DFT results

## Bi2InSbS6, atomically thin sheet
HSE06@PBE results
remark: doubtful
ionization energy: 6.22 eV

## Hf2PtNiSn2 (space group R3m), +0.75% biaxial strain in the (0001) plane
PBEsol results
energy difference ΔE with respect to the unstrained lattice: 1.802 meV per atom
⟨σ∥⟩ (tension positive): 2.008 GPa

## Ga2AlAs3 (space group P3m1, trigonal)
PET-OMat-S (machine-learned potential) results
modulus of rigidity (Hill average): 39.41 GPa
modulus of elasticity (Hill average): 97.52 GPa
elastic stiffness constant C11: 121.2 GPa
elastic stiffness constant C12: 35.95 GPa
elastic stiffness constant C13: 28.48 GPa
elastic stiffness constant C33: 128.2 GPa

## Co2PtCu4 (space group R3m, rhombohedral), ε_biax = -3.6% in the (0001) plane, all other strains zero
PBE results
calculated E_gap: 0.00 eV

## NbSe2, atomically thin sheet, isotropic in-plane strain of -2.4%
r2SCAN results
lowest zone-center optical phonon frequency (negative if imaginary): 133.8 cm-1

## ordered Mg0.4Zn0.6O (space group R3m, rhombohedral), -0.8% (0001) biaxial strain
PBE results
lattice constant a: 3.243 Å
unit-cell parameter c: 40.16 Å
ρ_calc: 4.424 g/cm³
mean nearest-neighbor separation: 1.990 Å
shortest Mg–X distance (X in the first shell): 1.977 Å
distance from magnesium to the furthest atom in its first coordination sphere: 1.994 Å

## TiHfCN (space group R3m, rhombohedral), uniaxial [1-100] strain of +2.4%
MACE-MPA-0 (machine-learned potential) results
cell volume per atom: 11.1 Å^3/atom

## Ni3Ag (space group Cmmm)
PBEsol results
cell volume per atom: 12.0 Å^3/atom

## ZrPtGe (space group F-43m)
PET-MAD-S 1.6+D3(BJ) (machine-learned potential) results
polycrystalline longitudinal elastic wave velocity vl: 4.660 km/s
aggregate shear-wave velocity VS: 2.310 km/s
elastic-constant Debye temperature TD: 287.5 K

## Li2TaNbO6 (space group P4/m)
PBE results
cell volume per atom: 11.6 Å^3/atom

## ordered Hg0.5Zn0.5S (space group R3m, rhombohedral)
Stillinger-Weber (force field) results
lowest zone-center optical phonon frequency (negative if imaginary): 74.78 cm-1

## HfRhGe (space group P-62m, hexagonal)
LDA results
average DOS within approximately ±0.2 eV of the Fermi level: 0.664 states/eV per atom